With DFT (LDA), we obtain for marcasite-type RuP2 (Pnnm) (+1% uniaxial strain along [100]) a directional harmonic mean hole mass ⟨1/m_h*⟩⁻¹ of 0.253 mₑ, a strain energy E_s of 1.570 meV atom⁻¹ and a tension-positive uniaxial stress of 3.503 GPa.

With DFT (LDA), we obtain for ordered Al0.75In0.25N (I4/mmm) a directional harmonic mean hole mass ⟨1/m_h*⟩⁻¹ of 0.474 mₑ.

Calculations on ordered WSe1.25Te0.75 (Cm) with rev-vdW-DF2 yield a directional harmonic mean hole mass ⟨1/m_h*⟩⁻¹ of 0.930 mₑ.

With DFT (PBE), we obtain for Ba2BiTaS6 (R-3) a directional harmonic mean hole mass ⟨1/m_h*⟩⁻¹ of 0.913 mₑ.